PBEsol on r2SCAN+rVV10 geometries predicts that an MFM capacitor at V = 0 (film: Pca21 Hf0.5Zr0.5O2 (111), both electrodes: Ru (0001)) (6 cation planes thick, ordered alloy, hcp Ru strained to fit the film, abrupt single-domain model, polarization counted from cubic fluorite, polarized from bottom to top, with one added H atom in the top electrode, one per 45 Å², neutral cell) (remark: not checked against measurements) has a formation energy of the added H (relative to H2 at 0 K, uncorrected) of -0.07 eV.